First-principles data

LAK on r²SCAN geometries gives a Ga atom (bonded to 4 O; 3.97 Å from the defect) at an O vacancy (charge +2; the missing O was bonded to 3 In and 1 Ga; nearest metals Ga at 2.2 Å, In at 2.2 Å, In at 2.3 Å, In at 2.6 Å and Ga at 3.4 Å) in amorphous InGaZnO4 (remark: such values missed their lab check; a learned potential made the glass) a quadrupole coupling C_Q of ⁷¹Ga of 18.2 MHz.